Calculated properties

r2SCAN on HSE06 geometries predicts that fluorine on the oxygen site next to indium on the tin site in rutile tin dioxide (charge +1, spin 1/2, about Cs symmetry, nucleus: Sn with 6 O at 2.01 to 2.18 Å, 2.18 Å from the atom with the most spin) (remark: the isotropic part lacks core polarization) has a ¹¹⁹Sn isotropic hyperfine parameter of 122 MHz and an axial component b of the tin-119 hyperfine tensor (A∥ = A_iso + 2b) of 5.08 MHz.